Simulation summary

trigonal HfZrTiSe6 in P312, at 2 GPa | r²SCAN+SOC | DOS near EF (about ±0.2 eV): 0.109 states/eV per atom
ω-Zr | DFT-HSE06 | DOS near EF (about ±0.2 eV): 0.616 states/eV per atom | average band velocity magnitude at EF: 3.651 10⁵ m/s